First-principles data

Within LDA, PtNi$_{5}$ [#65] is found to have a density of states within about 0.2 eV of the Fermi level of 1.742 states/eV per atom, a spin polarisation near the Fermi level of -68.88 % and a largest spin moment on one atom of 0.637 μB. Within TASK, AuAlS$_{2}$ [#15] (+1.5% biaxial strain in the (001) plane) is found to have a calculated smallest direct gap of 2.300 eV.